First-principles data

Cu (Fm-3m), adsorbed atomic B on the (111) surface, unreconstructed, with the A step (close-packed, with a square microfacet), on the vicinal (557) surface with terraces 12.4 Å wide, one B per 7.6 Å of step, with B in the terrace's middle, in an fcc hollow, bonded to 3 Cu of the terrace / GGA-PBEsol / height above the unrelaxed terrace: 1.14 Å / shortest B-Cu distance: 1.91 Å